Simulation summary

Formula; Case; Theory; Remark; Segregation energy of Lu from the film's middle, negative if favorable [eV per Lu]
slab model of the tetragonal ZrO₂ (101) surface (P42/nmc, free-standing, 6 cation layers); bare slab with 2 Lu replacing Zr in the second cation layer and 1 oxygen vacancy per 45 Å² in-plane cell, indices in the 3.6 × 3.6 × 5.2 Å basis; one-shot HSE06 on r2SCAN+rVV10 orbitals and geometries; "the same calculation in r2SCAN+rVV10 missed its lab check; the doped film is only metastable with the dopants in the middle"; -0.449
a free-standing (001) film of 6 cation layers cut from polar orthorhombic (Pca21) Hf0.5Zr0.5O2; polar axis c, Hf and Zr in alternate planes, 1×2 cell, with 2 × (OH⁻ added on the positive face and H⁺ added on the negative face), doped with 2 Lu for Hf and 1 O vacancy per 53 Å² cell, dopants in the outermost cation layer at the polarization's negative face; LDA on r2SCAN+rVV10 geometries; "the same calculation in r2SCAN+rVV10 missed its lab check; includes a rearrangement of a face with the dopants in the middle"; -0.334